First-principles data

Compound	Space group	Case	Theory	Result
tetragonal TiCd	P4/nmm, tetragonal	lead atom occupying a cadmium lattice site, 12.5% Pb substitution	DFT (PBEsol)	unit-cell edge length a 2.903 Å; c 8.849 Å; average distance from the dopant site to its 12 nearest neighbors 3.054 Å; relative change in mean atomic volume 2.585 %
trigonal TaWMoS6	P3m1, trigonal	-	r2SCAN+D3(BJ)	unit-cell edge length a 3.222 Å; c 18.32 Å
Al2AsPO8	I-4	neutral O interstitial, 24-atom cell, from the pure elements	MACE-MPA-0 (machine-learned potential)	E_form 1.71 eV
monoclinic Ge2Bi3SbTe8	Pm, monoclinic	atomically thin sheet, layer number N = 1	rev-vdW-DF2	ΔHf -0.12 eV per atom